r2SCAN+rVV10 gives amorphous Ti-Si-Nb-O (cation ratio Ti:Si:Nb = 59:30:11) (remark: a learned potential made the glass) a mass density of 3.397 g/cc, a Young's modulus of elasticity of 85.892 GPa, an average cation coordination of 4.910, a mean bond length of 1.838 Å and a per-atom formation energy of -3.110 eV atom⁻¹.
r2SCAN+rVV10 gives amorphous Si30.2Y10.6O24.9N34.3 (remark: a learned potential made the glass) a ⟨Z*⟩ of N of -2.43 e, a ⟨Z*⟩ of O of -2.09 e, a ⟨Z*⟩ of Si of 3.19 e and a ⟨Z*⟩ of Y of 3.67 e.